DFT-LDA run on H3CdSI3 (space group P1), two-dimensional crystal, 1 layer thick finished: effective mass of electrons = 0.43 mₑ
MS-PBEl run on Mg2ScPd3 (space group P4/mmm), neutral palladium-site vacancy (VPd) (next to 8 Mg and 6 Pd), 48-atom supercell, referenced to the pure elements (remark: doubtful: it includes the strain energy of another functional's geometry) finished: E_form = 1.5 eV
vdW-DF2 run on Ba2VS4 (space group P21/m) (remark: doubtful: it includes the strain energy of another functional's geometry) finished: formation enthalpy = -1.9 eV per atom
r2SCAN meta-GGA run on La5Ir2 (space group C2/c) finished: N(E) within ~0.4 eV of EF = 1.028 states/eV per atom
sX-LDA run on PbSn2ZnSe2S2 (space group P1) finished: calculated band gap Eg = 0.9 eV
HSE06 hybrid DFT run on Ta5Cu4Ge4 (space group P-1), zirconium dopant on a tantalum site (ZrTa) (11-fold site), 1 out of 10 (remark: doubtful: it includes the strain energy of another functional's geometry) finished: energy of substitution = -1.0 eV
r²SCAN+SOC run on Ca2Pd6Ga (space group C2/m) finished: N(E) within ~0.4 eV of EF = 0.368 states/eV per atom
HSE06 hybrid DFT run on YScIn2N4 (space group Cmmm), oxygen dopant on a nitrogen site (ON) (next to 4 In, 1 Sc and 1 Y), 1 out of 16 finished: calculated largest energy gap near the Fermi level = 0.657 eV, calculated HOMO-LUMO gap = 0.000 eV
SOGGA run on BaAg (space group Pnma) finished: N(E) within ~0.2 eV of EF = 0.700 states/eV per atom
optB88-vdW run on BaIr4In6, thin (001)-oriented layer, thickness t ≈ 10 Å (ordered-cell indices), Al substitution at the outermost In sites finished: N(E) within ~0.2 eV of EF = 0.675 states/eV per atom
HISS run on aluminium diboride (space group P6/mmm) finished: N(E) within ~0.4 eV of EF = 0.105 states/eV per atom
PET-OMAD-S (machine-learned potential) run on ScPd7Ga2 (space group I4/mmm), (100) face, 8.0 Å thick finished: surface energy σ = 1.6 J/m2
DFT-LDA run on Mg2AuGaSe4 (space group I-42m) finished: harmonic mean of the directional hole effective masses = 0.315 mₑ
r2SCAN meta-GGA run on Au4Cu2Zn3, thin (001)-oriented layer, thickness t ≈ 12 Å (ordered-cell indices), Cd substitution at the outermost Au sites finished: vacuum work function = 4.2 eV
HSE06 hybrid DFT run on InCrO3 (space group R-3) finished: calculated band gap Eg = 3.5 eV
HSE06 hybrid DFT run on InAu7Ge2 (space group I4/mmm) finished: N(E) within ~0.2 eV of EF = 0.294 states/eV per atom
HSE06 hybrid DFT run on calcium titanate-type magnesium aluminium oxide, tellurium dopant on a magnesium site (TeMg), 1 out of 6 finished: lattice parameter along the a axis = 2.802 angstrom, cell parameter along the b axis = 9.199 angstrom, length of lattice vector c = 9.700 angstrom, mean dopant-site bond length (CN = 6) = 2.383 angstrom, lattice volume change on a per-atom basis = 5.226 %
r²SCAN+SOC run on Y5ZrSb6 (space group C2/m), (010) surface, 19.3 Å film (remark: doubtful: it includes the strain energy of another functional's geometry) finished: surface energy σ = 1.1 J/m2
HSE12 run on ordered In0.5Al0.5P0.25As0.75 (space group Cmm2) finished: effective mass of electrons = 0.13 mₑ
DFT (PBEsol) run on Pt6Ni5Al (space group C2/m), (100) face, 6.5 Å thick finished: average nearest-neighbor distance = 2.556 angstrom, film thickness t from the outermost nuclear positions = 4.285 angstrom, smallest interatomic separation = 2.546 angstrom
DFT (PBEsol) run on Pt7Cu5 (space group Pmm2) finished: N(E) within ~0.4 eV of EF = 0.765 states/eV per atom
HSE06 hybrid DFT run on Hf2RuSi2 (space group P4/mbm), (100) face, 9.4 Å thick finished: calculated band gap Eg = 0.0 eV
HSE06 hybrid DFT run on Y2FeC2 (space group C2/m), neutral carbon-site vacancy (VC) (next to 2 Fe), 30-atom supercell, referenced to the pure elements (remark: doubtful: it includes the strain energy of another functional's geometry) finished: E_form = 0.4 eV
N12-SX run on Mg3MnN3 (space group P3), neutral manganese-site vacancy (VMn), 42-atom host supercell (remark: doubtful) finished: calculated largest energy gap near the Fermi level = 1.273 eV
DFT (PBEsol) run on RuPt4Cu2Al (space group P4/mmm), neutral Al-on-Ru antisite, 32-atom cell finished: N(E) within ~0.4 eV of EF = 0.806 states/eV per atom
r2SCAN meta-GGA run on ordered Cs0.25K0.75Au (space group Im-3m) (remark: doubtful: the gap is so narrow that the bands may be crossed or inverted) finished: calculated band gap Eg = 0.1 eV
HSE06 hybrid DFT run on Y2PtTe (space group R-3m), (11-20) face, 6.1 Å thick finished: calculated band gap Eg = 0.2 eV
HSE06 hybrid DFT run on Cs4RbCuO2Se (space group P4/mmm), nitrogen dopant on an oxygen site (NO), 1 out of 8 finished: total magnetic moment per cell = 1 μ_B, maximum atom-resolved spin moment = 0.491 μ_B
DFT (PBEsol) run on Fe5Pt (space group R-3m) (remark: not the ground state) finished: N(E) within ~0.2 eV of EF = 1.079 states/eV per atom, DOS spin polarization near EF = -19.66 %, elastic constant C11 = 131.6 GPa, elastic constant C12 = 135.7 GPa, elastic constant C13 = 137.2 GPa, elastic constant C33 = 200.8 GPa
optB88-vdW run on ordered Cs2PbCl2I1.5Br0.5 (space group Amm2) finished: effective mass of electrons = 0.32 mₑ
HSE06 hybrid DFT run on MgLaInSiO6 (space group I-4) finished: cell volume per atom = 10 Å³ per atom
r²SCAN+rVV10 run on MgNiP (space group P4/nmm), calcium dopant on a magnesium site (CaMg), 1 out of 16 finished: N(E) within ~0.4 eV of EF = 0.535 states/eV per atom